Simulation summary

r2SCAN+D4 predicts that a neutral Ag vacancy (site 2 of 2) in Ag2HgI4 (I-4) (35-atom cell, from the pure elements) (remark: doubtful: it includes the strain energy of another functional's geometry) has a ΔE_f of 1.06 eV. PBEsol predicts that neutral antisite S on the Se sublattice in monoclinic Cu2Ba2SSe2 (C2/m, monoclinic) (28-atom cell, chemical potentials of the pure elements) has a ΔE_f of -0.11 eV.